Computed values

Formula  Space group  Method  Linear coefficient of the conduction edge's spin splitting in HSE06 [eV Å]  Share of Rashba's pattern in the conduction edge's spins in HSE06 [%]  Share of the conduction edge's spins on one axis in HSE06 [%]  Overall share of the conduction edge's spins on one axis in HSE06 [%]  Valley splitting of the valence edge in HSE06 [meV]  Excess of the least direct gap over the band gap with spin-orbit coupling in HSE06 [eV]
CuIn$_3$Sb$_2$Te$_2$  P-4m2  HSE06 with spin-orbit coupling  0.22  0.00  50  50  0.000  0.00